Calculated properties

Calculations on monoclinic In5Ge (space group P2/m, no. 10) with PET-OMat-S (machine-learned potential) (remark: doubtful: it relaxed to a cell whose proportions differ from the given one's by over 8%) yield a volume per atom of 26.5 A^3/atom.